At the DFT-r2SCAN level, CaMg2F6 (C2/m, No. 12) shows a bulk modulus of 72 GPa. According to r2SCAN+rVV10, CsNdZnTe3 (Cmcm, No. 63) has a lattice thermal conductivity in its best direction at 300 K by the Boltzmann equation in r2SCAN of 1.52 W/(m K). According to Boltzmann equation in the hybrid HSE06, BaGe2O5 (Cmce, No. 64) (temperature: 300) has a mean lattice thermal conductivity at 300 K by the Boltzmann equation in HSE06 of 4.09 W/(m K), a lattice thermal conductivity in its worst direction at 300 K by the Boltzmann equation in HSE06 of 2.04 W/(m K), a ratio of the best direction's lattice thermal conductivity to the worst's at 300 K by the Boltzmann equation in HSE06 of 2.77, a mean width of the phonons, as a share of their frequency, at 300 K by the Boltzmann equation in HSE06 of 1.93 % and a share of the lattice thermal conductivity that is tunnelling between modes at 300 K by the Boltzmann equation in HSE06 of 8.11 %. At the DFT-r2SCAN level, SrCaSi (Pnma, No. 62) shows a net magnetic moment of 0.00 μB/atom.